Calculated properties

- Ba₄Mg₂Sb₃As (space group Cm): PET-MAD-S 1.6 (machine-learned potential) volume 37 Å3/atom